With LDA, we obtain for CuO (P42/mmc) a density of states within about 0.2 eV of the Fermi energy of 0.526 states/eV per atom and an average Fermi velocity of 3.148 10⁵ m/s.
With GGA-PBE, we obtain for Cd2BiAsS6 (P-31m) (P-31m order with 33% unlike pairs) a density ρ of 4.564 g/cm^3, an average nearest-neighbor distance ⟨d_NN⟩ of 2.545 Å, a lattice parameter a of 6.603 Å and a unit-cell parameter c of 13.51 Å.
With GGA-PBE, we obtain for Hg2SSe (P3m1) (remark: doubtful) an E_form of -0.21 eV per atom.
Calculations on Pd2GaSb (Pmn21) with vdW-DF-cx (remark: doubtful: it includes the strain energy of another functional's geometry) yield an E_form of -0.44 eV per atom.